DFT results

crystal & symmetry & functional & principal EFG component V$_{zz}$ at Sb [10²¹ V/m²] & field-gradient asymmetry (V$_{xx}$ − V$_{yy}$)/V$_{zz}$ at the Sb nucleus & ¹²¹Sb NQR frequency ν$_{2}$ (±3/2 ↔ ±5/2) [MHz] \\
\hline
BaPtSb & #187 & r2SCAN+rVV10 & -14.05 & 0.00 & 55.3 \\
ZnSnSb2 & I-42d & r2SCAN+rVV10 & -26.06 & 0.60 & 96.68 \\